Q: What does DFT-PBEsol give for FeIrSb5Te in C2/m?
A: The ρ<sub>calc</sub> is 8.52 g/cc, the formation energy ΔE<sub>cp</sub> relative to the most competing phases is 7 meV per atom and the DOS at the Fermi level is 0.00 per eV per atom.

Task: estimate the DFT (r2SCAN) result for delafossite CuAlO<sub>2</sub> in R-3m, #166 (temperature: 600, doping: 21).
Answer: N<sub>v</sub>*K* at 600 K for an electron density of 10²¹ cm⁻³ 1.5, ratio of the maximum n-type power factor along the best axis to the worst-axis power factor at the same carrier concentration and 600 K 4.6, p-type Fermi surface complexity factor N<sub>v</sub>*K* (10²¹ cm⁻³, 600 K) 8.0 and ratio of the maximum p-type power factor along the best axis to the worst-axis power factor at the same carrier concentration and 600 K 5.7

Q: What does DFT (r2SCAN) give for HoScGa in Pnma (remark: 4f moments left out)?
A: The net magnetization is 0.36 μ_B/atom.

Q: What does DFT (r2SCAN) give for W2N in P63/mmc?
A: The ρ<sub>calc</sub> is 17.44 g/cc, the formation energy ΔE<sub>cp</sub> relative to the most competing phases is 72 meV per atom, the cohesive energy E<sub>c</sub> is 7.16 eV per atom and the DOS at the Fermi level is 0.53 per eV per atom.
Measurements on W2N (cubic, Fm-3m) find a density of 17.8 g/cm³ (298 K).

Task: estimate the DFT (r2SCAN) result for a (21-30)-oriented surface of Dy<sub>3</sub>NiAl<sub>3</sub>Ge<sub>2</sub> in P-62m, #189 (no spin).
Answer: surface energy 1.29 J m-2

Q: What does r²SCAN+rVV10 give for In2TiS5 in C2/m?
A: The ρ<sub>calc</sub> is 4.08 g/cc and the cohesive energy E<sub>c</sub> is 4.18 eV per atom.

Q: What does r²SCAN+rVV10 give for Ir3GeTe in P4/nmm?
A: The ΔH<sub>f</sub> is -0.03 eV per atom.

Task: estimate the DFT (r2SCAN) result for ScTiBe2Ge2 in P-3m1.
Answer: shear modulus μ 91 GPa and Young's modulus 216 GPa

Task: estimate the DFT (r2SCAN) result for the (102) surface of Mn2Si3 in P-4c2 (remark: perhaps lowered by a distortion).
Answer: surface energy 1.29 J m-2

Q: What does Boltzmann equation in the hybrid HSE06 give for zircon (ZrSiO<sub>4</sub>) (temperature: 300)?
A: The Tr(κ<sub>ph</sub>)/3 at room temperature at the HSE06 level is 20.9 W m-1 K-1, the smallest principal value of the HSE06 BTE lattice thermal conductivity tensor at room temperature is 19.43 W m-1 K-1, the highest-to-lowest directional ratio of lattice thermal conductivity κ<sub>l</sub> at room temperature obtained by solving the BTE with HSE06 is 1.22, the phonon ⟨Γ/ω⟩ at room temperature (HSE06, BTE) is 0.90 % and the wave-like tunneling fraction of κ<sub>L</sub> at room temperature from the Boltzmann transport equation with HSE06 is 2.00 %.
In experiments on it, the thermal conductivity is 6.1 W/(m K) (zircon, ceramic).

Task: estimate the r²SCAN, for the best-conducting or the mean polarisation result for 1T-Nb2CS2 in P-3m1 (remark: above a zero of ε1 at 1.72 eV that is too damped to count).
Answer: lowest plasmon energy for the most conductive or the average polarisation 22.23 eV

Task: estimate the DFT (r2SCAN) result for Ba8Hf3Zr5O24 in R-3m.
Answer: ΔH<sub>f</sub> -3.63 eV per atom